1. wet-etch step in which aqueous OH⁻ breaks the Ge-H bond of SiGe (modeled as the cluster Ge(GeH3)(SiH3)2-H), direct mechanism with no adduct intermediate, 3 additional explicit waters, etchant concentration 1 mol/L: ωB97M-V/SMD//B3LYP-D4 (remark: this method missed its lab check) Eel(reactant complex) − Eel(separated reactants) -23.8 kJ mol⁻¹, electronic energy of the transition state relative to the separated reactants (Ge-O forms, Ge-H breaks and H transfer) 84.8 kJ/mol, ΔEel(separated reactants → product complex) -4.4 kJ mol⁻¹